Calculated properties

Fm-3m Cu(110) on Pm-3m BaZrO3(100), fit 3 was studied in r²SCAN+rVV10 with HSE06 band edges (remark: this method failed a lab check: a barrier's change between two metals on one substrate), where its Schottky barrier to the conduction band equals 1.23 eV and its Schottky barrier to the valence band equals 3.45 eV.